{"compound": "VIrRhZn", "space_group": "Imm2", "method": "r²SCAN", "DOS near EF (about ±0.4 eV) [states/eV per atom]": 0.499, "maximum zone-centre vibrational frequency of the computational cell [cm^-1]": 248.7}
{"compound": "Ta3S", "space_group": "No. 223", "method": "LDA", "DOS near EF (about ±0.4 eV) [states/eV per atom]": 0.497}
{"compound": "HfTa5Sn2", "space_group": "No. 115", "method": "GGA-PBEsol", "DOS near EF (about ±0.4 eV) [states/eV per atom]": 1.097, "maximum zone-centre vibrational frequency of the computational cell [cm^-1]": 210.2, "excess enthalpy over a mechanical mixture of Pm-3n Hf3Sn and Pm-3n Ta3Sn [meV/atom]": 31.08}
{"compound": "Cd2Cu4S3Se3", "space_group": "No. 156", "method": "GGA-PBEsol", "DOS near EF (about ±0.4 eV) [states/eV per atom]": 0.684, "GH [GPa]": 12.34, "VRH-averaged elastic modulus E [GPa]": 35.04, "C11 [GPa]": 82.58, "C12 [GPa]": 66.57, "C13 [GPa]": 60.36}
{"compound": "AlInSe2", "space_group": "P4/mmm", "method": "AM05", "DOS near EF (about ±0.4 eV) [states/eV per atom]": 0.455, "maximum zone-centre vibrational frequency of the computational cell [cm^-1]": 169.6, "excess enthalpy over a mechanical mixture of Fm-3m InSe and Fm-3m AlSe [meV/atom]": 53.90}
{"compound": "Ti4CoIrAl4", "space_group": "No. 2", "method": "GGA-PBEsol", "remark": "doubtful: it relaxed to a cell whose proportions differ from the given one's by over 8%", "DOS near EF (about ±0.4 eV) [states/eV per atom]": 0.831, "spin polarization near the Fermi level [%]": -1.44, "GH [GPa]": 62.21, "VRH-averaged elastic modulus E [GPa]": 162.3, "maximum zone-centre vibrational frequency of the computational cell [cm^-1]": 368.1, "maximum atom-resolved spin moment [μ_B]": 0.410}
{"compound": "NaLi2Se9", "space_group": "No. 44", "method": "r²SCAN+D3(BJ)-ATM", "DOS near EF (about ±0.4 eV) [states/eV per atom]": 0.263}
{"compound": "IrIn", "space_group": "No. 221", "method": "optB88-vdW", "DOS near EF (about ±0.4 eV) [states/eV per atom]": 0.569}
{"compound": "Lu3ScZn2In2", "space_group": "No. 107", "method": "rev-vdW-DF2", "DOS near EF (about ±0.4 eV) [states/eV per atom]": 0.650}
{"compound": "La8AgAuAl2", "space_group": "No. 139", "system": "shear strain of +1.5% between the [100] and [001] directions", "method": "AM05", "DOS near EF (about ±0.4 eV) [states/eV per atom]": 1.076}
{"compound": "TiPd3Zn2", "space_group": "P4/mmm", "method": "HSE", "DOS near EF (about ±0.4 eV) [states/eV per atom]": 0.295, "spin polarization near the Fermi level [%]": 20.16, "maximum atom-resolved spin moment [μ_B]": 0.781}
{"compound": "Hf4AsPTe4", "space_group": "C2/m", "method": "LDA", "DOS near EF (about ±0.4 eV) [states/eV per atom]": 0.343}
{"compound": "Ca4Ir2Pt2C3N", "space_group": "No. 69", "method": "r²SCAN", "DOS near EF (about ±0.4 eV) [states/eV per atom]": 0.362}
{"compound": "SrIr2Ge2", "space_group": "No. 69", "method": "GGA-PBEsol", "DOS near EF (about ±0.4 eV) [states/eV per atom]": 0.291, "maximum zone-centre vibrational frequency of the computational cell [cm^-1]": 251.8}
{"compound": "Cr", "space_group": "Pm-3n", "method": "GGA-PBEsol", "DOS near EF (about ±0.4 eV) [states/eV per atom]": 0.824}
{"compound": "TiNbNi8Ga2", "space_group": "No. 2", "method": "GGA-PBEsol", "remark": "doubtful: the average over energy may be far from the value at the Fermi level itself, and can even change the other way", "DOS near EF (about ±0.4 eV) [states/eV per atom]": 0.682}
{"compound": "Ba2SrZn", "space_group": "No. 35", "method": "r²SCAN", "DOS near EF (about ±0.4 eV) [states/eV per atom]": 1.126}
{"compound": "RbKN2F", "space_group": "No. 12", "method": "GGA-PBEsol", "DOS near EF (about ±0.4 eV) [states/eV per atom]": 0.394, "GH [GPa]": 12.50, "VRH-averaged elastic modulus E [GPa]": 32.05, "maximum zone-centre vibrational frequency of the computational cell [cm^-1]": 1902, "excess enthalpy over a mechanical mixture of C2/m K2N2F and C2/m Rb2N2F [meV/atom]": 4.762, "ν (Hill average)": 0.282}
{"compound": "Ca3Y2ScPt6", "space_group": "No. 5", "method": "LDA", "DOS near EF (about ±0.4 eV) [states/eV per atom]": 0.480}
{"compound": "MoVN2", "space_group": "P-6", "method": "GGA-PBEsol", "DOS near EF (about ±0.4 eV) [states/eV per atom]": 0.453, "GH [GPa]": 246.9, "VRH-averaged elastic modulus E [GPa]": 605.8, "C11 [GPa]": 688.0, "C12 [GPa]": 178.3, "C13 [GPa]": 184.3}
{"compound": "Mg4CuAg3Sb4", "space_group": "No. 215", "method": "LDA", "DOS near EF (about ±0.4 eV) [states/eV per atom]": 0.134, "excess enthalpy over a mechanical mixture of F-43m MgAgSb and F-43m MgCuSb [meV/atom]": 2.635}
{"compound": "Ta3Ag2Au", "space_group": "No. 12", "method": "r²SCAN", "DOS near EF (about ±0.4 eV) [states/eV per atom]": 0.775, "GH [GPa]": 65.21, "VRH-averaged elastic modulus E [GPa]": 175.1, "maximum zone-centre vibrational frequency of the computational cell [cm^-1]": 175.9, "excess enthalpy over a mechanical mixture of P4/mmm TaAu and P4/mmm TaAg [meV/atom]": -13.51, "ν (Hill average)": 0.342}
{"compound": "Hf4NbMo", "space_group": "No. 65", "method": "LDA", "DOS near EF (about ±0.4 eV) [states/eV per atom]": 1.171}
{"compound": "TaMo2", "space_group": "P4/mmm", "method": "r²SCAN+SOC", "DOS near EF (about ±0.4 eV) [states/eV per atom]": 0.519}